Calculations on LiTaN2 [I-42d] with DFT-PBEsol yield a lowest optical phonon at the zone centre (negative if imaginary) of 173.4 cm⁻¹, a mean electronic relative permittivity of 6.327, a mean lattice thermal conductivity at 300 K of 13.20 W/(m K), a lattice thermal conductivity across the c axis at 300 K of 10.35 W/(m K), a lattice thermal conductivity along the c axis at 300 K of 18.90 W/(m K) and a mean lattice thermal conductivity at 300 K with a single isotope of each element of 13.24 W/(m K).

Calculations on Li2InGaS4 [I-4] with DFT-HSE06 yield a mean electron effective mass of 0.33 m_e.